[r²SCAN+rVV10] α-cristobalite SiO2(101) with 4.9 single silanols per nm², reaction Ta-O-H* + TiCl4 → Ta-O-TiCl3* + HCl (next cycle's ligand exchange; following O-H* + TaCl5 → O-TaCl4* + HCl and then O-TaCl4* + H2O → O-TaCl3(OH)* + HCl and then O-TaCl3(OH)* + H2O → O-TaCl2(OH)2* + HCl and then O-TaCl2(OH)2* + H2O → O-TaCl(OH)3* + HCl and then O-TaCl(OH)3* + H2O → O-Ta(OH)4* + HCl; the grafted Ta is bonded to one O and one OH of the surface), 1.63 nm² cell: saddle-point distance R(H···Cl) of the bond formed in the reaction = 1.43 Å, saddle-point distance R(Ti···O) of the bond formed in the reaction = 1.94 Å, TS bond length of the scissile O-H bond = 1.40 Å, TS bond length of the scissile Ti-Cl bond = 3.20 Å, saddle-point imaginary-mode frequency (lower bound) = 322 cm-1